{"formula": "wurtzite AlN", "sg": "P63mc", "case": "nitrogen self-interstitial, net spin 2 μB at charge +1 and 1 μB at charge 0", "xc": "DD-r2SCAN", "remark": "such values missed their lab check", "vertical emission energy for radiative electron capture at charge state +1 [eV]": 2.62, "vertical absorption energy for exciting an electron from the defect at charge 0 to the conduction band [eV]": 5.28, "E_em^vert (h⁺ capture, initial q = 0) [eV]": 1.36, "vertical excitation energy from the VBM to the defect level, initial charge state +1 [eV]": 4.03}
{"formula": "beta-N4Si3", "case": "defect pair of a vacancy on the nitrogen sublattice and phosphorus incorporated on the silicon sublattice, on the N site with 3 Si neighbours at a mean 1.74 Å, net spin 1 μB at charge +1 and 0 μB at charge 0", "xc": "DD-r2SCAN", "remark": "one charge is never the lowest (negative U); such values missed their lab check", "vertical emission energy for radiative electron capture at charge state +1 [eV]": 3.75, "vertical absorption energy for exciting an electron from the defect at charge 0 to the conduction band [eV]": 5.75, "E_em^vert (h⁺ capture, initial q = 0) [eV]": 1.21, "vertical excitation energy from the VBM to the defect level, initial charge state +1 [eV]": 3.20}